According to DFT (PBEsol), the C2 Mo2 Nb1(001) surface (space group Cmcm, orthorhombic) (remark: perhaps lowered by a distortion) has an E_surf of 2.39 J/m2.